r2SCAN predicts that rock-salt ZrC (space group Fm-3m) has a partial DOS of Zr 4d states at E$_{F}$ per eV and Zr atom of 0.081 and a partial DOS of C 2p states at E$_{F}$ per eV and C atom of 0.17.
r2SCAN gives BaPt$_{2}$Cu$_{3}$ (space group #191) a partial DOS of Ba 5d states at E$_{F}$ per eV and Ba atom of 0.22, a partial DOS of Pt 5d states at E$_{F}$ per eV and Pt atom of 0.17 and a partial DOS of Cu 3d states at E$_{F}$ per eV and Cu atom of 0.079.
r2SCAN gives BaCu2InS4 (space group I-42m) a partial DOS of Ba 5d states at E$_{F}$ per eV and Ba atom of 0.082, a partial DOS of Cu 3d states at E$_{F}$ per eV and Cu atom of 0.55, a partial DOS of In 5s states at E$_{F}$ per eV and In atom of 0.006, a partial DOS of In 5p states at E$_{F}$ per eV and In atom of 0.047 and a partial DOS of S 3p states at E$_{F}$ per eV and S atom of 0.35.
r2SCAN predicts that SrRh$_{4}$Sb$_{2}$ (space group #136) has a partial DOS of Sr 4d states at E$_{F}$ per eV and Sr atom of 0.24, a partial DOS of Rh 4d states at E$_{F}$ per eV and Rh atom of 0.88, a partial DOS of Sb 5s states at E$_{F}$ per eV and Sb atom of 0.048 and a partial DOS of Sb 5p states at E$_{F}$ per eV and Sb atom of 0.24.
r2SCAN predicts that LaMn$_{4}$Si$_{2}$ (space group #136) has a partial DOS of La 5d states at E$_{F}$ per eV and La atom of 0.53, a partial DOS of La 4f states at E$_{F}$ per eV and La atom of 0.067, a partial DOS of Mn 3d states at E$_{F}$ per eV and Mn atom of 0.45 and a partial DOS of Si 3p states at E$_{F}$ per eV and Si atom of 0.083.
r2SCAN gives VPt$_{6}$Sb (space group #123) a partial DOS of V 3d states at E$_{F}$ per eV and V atom of 1.26, a partial DOS of Pt 5d states at E$_{F}$ per eV and Pt atom of 0.60, a partial DOS of Sb 5s states at E$_{F}$ per eV and Sb atom of 0.041 and a partial DOS of Sb 5p states at E$_{F}$ per eV and Sb atom of 0.35.
r2SCAN predicts that CrRh$_{5}$Ga$_{4}$ (space group #47) has a partial DOS of Cr 3d states at E$_{F}$ per eV and Cr atom of 1.14, a partial DOS of Rh 4d states at E$_{F}$ per eV and Rh atom of 0.49, a partial DOS of Ga 4s states at E$_{F}$ per eV and Ga atom of 0.028 and a partial DOS of Ga 4p states at E$_{F}$ per eV and Ga atom of 0.089.
r2SCAN gives BaSrZrNbO$_{6}$ (space group #216) a partial DOS of Ba 5d states at E$_{F}$ per eV and Ba atom of 0.062, a partial DOS of Sr 4d states at E$_{F}$ per eV and Sr atom of 0.054, a partial DOS of Zr 4d states at E$_{F}$ per eV and Zr atom of 0.59, a partial DOS of Nb 4d states at E$_{F}$ per eV and Nb atom of 1.26 and a partial DOS of O 2p states at E$_{F}$ per eV and O atom of 0.034.
r2SCAN predicts that La$_{3}$Ga$_{3}$Ge$_{2}$ (space group #63) has a partial DOS of La 5d states at E$_{F}$ per eV and La atom of 0.80, a partial DOS of La 4f states at E$_{F}$ per eV and La atom of 0.085, a partial DOS of Ga 4s states at E$_{F}$ per eV and Ga atom of 0.025, a partial DOS of Ga 4p states at E$_{F}$ per eV and Ga atom of 0.24, a partial DOS of Ge 4s states at E$_{F}$ per eV and Ge atom of 0.031 and a partial DOS of Ge 4p states at E$_{F}$ per eV and Ge atom of 0.15.
r2SCAN predicts that Nb$_{3}$WMo$_{2}$ (space group #74) has a partial DOS of Nb 4d states at E$_{F}$ per eV and Nb atom of 0.37, a partial DOS of W 5d states at E$_{F}$ per eV and W atom of 0.52 and a partial DOS of Mo 4d states at E$_{F}$ per eV and Mo atom of 0.51.
r2SCAN gives Na$_{2}$FeN$_{2}$ (space group #72) a partial DOS of Fe 3d states at E$_{F}$ per eV and Fe atom of 0.14 and a partial DOS of N 2p states at E$_{F}$ per eV and N atom of 0.15.
r2SCAN gives NiZr$_{6}$Cl$_{15}$ (space group #229) a partial DOS of Ni 3d states at E$_{F}$ per eV and Ni atom of 1.44, a partial DOS of Zr 4d states at E$_{F}$ per eV and Zr atom of 1.13 and a partial DOS of Cl 3p states at E$_{F}$ per eV and Cl atom of 0.055.
r2SCAN gives GdCu4Al8 (space group I4/mmm) a partial DOS of Gd 5d states at E$_{F}$ per eV and Gd atom of 0.56, a partial DOS of Gd 4f states at E$_{F}$ per eV and Gd atom of 0.049, a partial DOS of Cu 3d states at E$_{F}$ per eV and Cu atom of 0.068 and a partial DOS of Al 3p states at E$_{F}$ per eV and Al atom of 0.18.
r2SCAN predicts that Cu$_{3}$Ag$_{5}$ (space group #99) has a partial DOS of Cu 3d states at E$_{F}$ per eV and Cu atom of 0.086 and a partial DOS of Ag 4d states at E$_{F}$ per eV and Ag atom of 0.042.
r2SCAN gives Tl$_{3}$Pb$_{4}$ (space group #139) a partial DOS of Tl 6s states at E$_{F}$ per eV and Tl atom of 0.077, a partial DOS of Tl 6p states at E$_{F}$ per eV and Tl atom of 0.33, a partial DOS of Pb 6s states at E$_{F}$ per eV and Pb atom of 0.058 and a partial DOS of Pb 6p states at E$_{F}$ per eV and Pb atom of 0.38.
r2SCAN gives Ni$_{6}$CuZn$_{2}$ (space group #12) a partial DOS of Ni 3d states at E$_{F}$ per eV and Ni atom of 0.89, a partial DOS of Cu 3d states at E$_{F}$ per eV and Cu atom of 0.21 and a partial DOS of Zn 3d states at E$_{F}$ per eV and Zn atom of 0.013.